With HSE06-D3(BJ)//r2SCAN+rVV10, we obtain for the reaction SnCl2(g) + H* → SnHCl2* (insertion in a surface bond) at a surface Si atom on Si(110) with hydrogen termination (1.25 nm² cell) (remark: not checked against measurements) an activation barrier (from the adsorbed state) of 1.68 eV, a transition-state energy (relative to the separated reactants) of 0.94 eV, a reverse barrier of 1.60 eV and an overall barrier (largest rise from any state to a later one) of 1.68 eV.

Calculations on the reaction [C4H12NSi]* + Mo(C6H6)2 → [C4H12NSi]Mo(C6H6)* + C6H6 at a full inhibitor layer of bis(dimethylamino)dimethylsilane (bound by SiMe2(NMe2)2 + H* → SiC4H12N* + C2H7N; 2.1 per nm²), less one molecule per cell, on amorphous SiO2 with 4.1 OH per 100 Å² of surface (1.45 nm² cell) with HSE06-D3(BJ)//r2SCAN+rVV10 (remark: not checked against measurements; from a constrained structure, not a true saddle; one patch of a glass that a learned potential made; the reference layer relaxed to a lower form; the slab has a lower form) yield an activation barrier (from the adsorbed state) of 2.93 eV.

With PBE0-D3(BJ) on r2SCAN+rVV10 geometries, we obtain for the reaction Al-O + H2O → Al-OH + H-O of one molecule with one Al-O bond in amorphous Al2O3 network (at the bond with the lowest transition state found) (remark: barely checked against measurements; a learned potential made the glass; probably about 0.2 eV too low, to judge by coupled cluster on molecules; the search is unsure in glasses with a metal) an activation barrier (from the molecule's lowest state beside the bond) of 0.11 eV.

Calculations on the reaction FC6H4NH2 → C6H5FN* + H* (by N-H scission, opening one of the surface's Si-N bonds) on NH2/NH-terminated amorphous Si3N4 (4.3 NH2/nm², 4.3 NH/nm²) (1.16 nm² cell) with HSE06-D3(BJ)//r2SCAN+rVV10 (remark: r2SCAN+rVV10 missed its lab check on barriers; a lower path may exist; its edge-sharing tetrahedra may be unusually reactive; one patch of a glass that a learned potential made; the adsorbed and transition states count from slightly different forms of the surface; the slab has a lower form) yield an activation barrier (from the adsorbed state) of 1.58 eV.

With optB88-vdW//r2SCAN+rVV10, we obtain for the reaction O-[C4H12NSi]* + Hf(MeCp)2Me2 → O-Hf(MeCp)2Me* + [C4H12NSi]Me (Hf(MeCp)2Me2 = dimethylbis(methylcyclopentadienyl)hafnium) at a full inhibitor layer of bis(dimethylamino)dimethylsilane (bound by SiMe2(NMe2)2 + H* → SiC4H12N* + C2H7N; 1.7 per nm²) on amorphous HfO2 with 6.7 OH per 100 Å² of surface (1.19 nm² cell) (remark: not checked against measurements; crowded by its periodic images; from a constrained structure, not a true saddle; one patch of a glass that a learned potential made; other bonds change too) an activation barrier (from the adsorbed state) of 3.79 eV.

With r2SCAN+rVV10, we obtain for the reaction SiH4(g) + H* → SiH3* + H2(g) (exchange with a surface group; the two bonds swap partners) at a surface Ge atom next to Ge on H-terminated Si(001)-(2×1) (2.36 nm² cell) (remark: not checked against measurements) an activation barrier (from the adsorbed state) of 2.34 eV, a transition-state energy (relative to the separated reactants) of 2.15 eV, a reverse barrier (from the adsorbed products) of 2.46 eV and an overall barrier (largest rise from any state to a later one, desorption included) of 2.34 eV.

Calculations on the etch step HF(g) → F (on 1 Ti) + H (on 1 N) (HF splitting its H-F bond, starting over Ti and N) on pristine TiN(100) surface (1.16 nm² cell) with r2SCAN+rVV10 (remark: not checked against measurements; no saddle was found) yield an activation barrier (from the start of the path) of 0.00 eV.